Simulation summary

Crystal, Space group, System, Theory, Remark, Average DOS within approximately ±0.2 eV of the Fermi level [states/eV per atom], DOS spin polarization near E_F [%], Largest local magnetic moment (spin contribution) [μ_B]
AsCr2(1 0 0) slab, P4/nmm, 8.7 Å thick, MS0, doubtful, 0.487, -2.19, 3.506